Calculated properties

Within r2SCAN+rVV10, the reaction Sc-O + H2O → Sc-OH + H-O of one molecule with one Sc-O bond in Sc$_2$O$_3$ with an amorphous structure (at one 2.11 Å bond picked for a low transition state and for a low product, with the attacked Sc bonded to 6 O, and the leaving O to 4 Sc at angles of 101°, 104° and 113° to the bond, at the transition state) (remark: a learned potential made the glass; the attacked bond doesn't fully break) is found to have a net Bader charge of the scandium atom under attack of 2.08 e, a Bader charge q(O) of the leaving atom of -1.38 e, a net Bader charge on the reacting molecule's O of -1.34 e and a Bader charge of the transferred hydrogen of 0.60 e.